Simulation summary

We ran DFT-r2SCAN on V3GaN [Cmcm] and found that its near-Fermi-level density of states (DOS, window half-width ≈ 0.4 eV) is 0.705 states/eV per atom.
We ran DFT-r2SCAN on a neutral oxygen monovacancy (V_O) (site 5 of 5) in MgCdZn₃O₅ [Cm] (30 atoms/cell) and found that its calculated maximum bandgap in the neighbourhood of the Fermi energy is 2.131 eV and its calculated E_LUMO − E_HOMO is 2.131 eV.
When CN [Pnnm] is calculated with PET-MAD-S 1.6 (machine-learned potential), the E_form is 0.32 eV atom⁻¹.
We ran DFT-PBEsol on a neutral nickel monovacancy (V_Ni) in LaScNiP₂ [P6₃mc] (30 atoms/cell) (remark: doubtful: the average over energy may be far from the value at the Fermi level itself, and can even change the other way) and found that its near-Fermi-level density of states (DOS, window half-width ≈ 0.4 eV) is 0.265 states/eV per atom.